First-principles data

Crystal & System & Functional & Remark & Result \\
\hline
reaction Ti(CH3)Cp2* → TiCp2* + CH3* on Si-terminated C54-TiSi2(111) & - & rev-vdW-DF2 & this method missed its lab check; no saddle, as the path falls straight to the products & energy of the highest point on the proposed path relative to the adsorbed reactant 0.35 eV \\
reaction SiCH2CHCH2* → CH2CHCH2* + Si* on Si-terminated MnP-type RhSi(011) (axes b < a < c) & - & rev-vdW-DF2 & this method missed its lab check; no saddle was found on the path & energy of the highest point on the proposed path relative to the adsorbed reactant 0.28 eV \\
elementary step Al(CH3)3* → Al(CH3)2* + CH3* over the Al termination of RuAl(100) in the presence of preadsorbed ruthenium (22.3 atoms/nm²) & surface cell area 1.07 nm² & optB88-vdW//rev-vdW-DF2 & the same calculation in rev-vdW-DF2 missed its lab check on clean surfaces' barriers; the program warned about an electronic state; an adsorbed state may be short-lived; it may split as it lands; the layer is metastable; no saddle was found on the path & energy of the highest point on the proposed path relative to the adsorbed reactant 0.13 eV \\
dissociation of SiHCl* into SiCl* and H* on Si-terminated hexagonal MoSi2(10-11) & - & rev-vdW-DF2 & this method missed its lab check; an earlier saddle may be higher; no saddle was found on the path & energy of the highest point on the proposed path relative to the adsorbed reactant 0.06 eV \\
surface reaction Mo(cyclo[C(CHCH3)CHCHCHCHCH])_ads → Mo_ads + cyclo[C(CHCH3)CHCHCHCHCH]_ads on Mo(321) & - & rev-vdW-DF2 & this method missed its lab check; no saddle, as the path falls straight to the products & energy of the highest point on the proposed path relative to the adsorbed reactant 0.22 eV \\
dissociation of adsorbed IrF2 into adsorbed IrF and F on Ir(211) & - & r²SCAN+rVV10//rev-vdW-DF2 & the same calculation in rev-vdW-DF2 missed its lab check; no saddle was found on the path & energy of the highest point on the proposed path relative to the adsorbed reactant 0.19 eV \\
reaction Al(dmap)(CH3)* → Al(CH3)* + dmap* on Al/Ni-terminated NiAl(110) & dmap: 1-dimethylamino-2-propoxide & RPBE//rev-vdW-DF2 & no saddle was found on the path & energy of the highest point on the proposed path relative to the adsorbed reactant 0.99 eV \\
Ru(tmm)(CO)3* → Ru(CO)3* + tmm* on the Ru(10-15) surface & tmm: trimethylenemethane & rev-vdW-DF2 & this method missed its lab check; an earlier saddle may be higher; it probably has a faster way to split; no saddle was found on the path & energy of the highest point on the proposed path relative to the adsorbed reactant 0.25 eV; peak energy of the proposed reaction pathway with respect to the gaseous reactant -4.52 eV \\